Simulation summary

compound	symmetry	system	theory	mean outward displacement of first-shell atoms from the defect site [Å]	largest host-atom relaxation distance [Å]
Y6In2CO	Fm-3m	neutral Y vacancy, 30-atom cell	r2SCAN	0.124	0.196
tantalum niobium antimonide (TaNb₁₄Sb)	P4/mmm	neutral niobium vacancy defect (site 1 of 5), 32-site supercell	r2SCAN	-0.093	0.094